Simulation summary

O vacancy near the SiO2/4H-SiC(11-20) interface, d = 0.6 Å from interface 2 into a-SiO2, first shell 1 C / 1 Si by HISS (remark: one site in one model; the same calculation in HSE06 missed its lab check) => effective correlation energy U (charge +1) 1.93 eV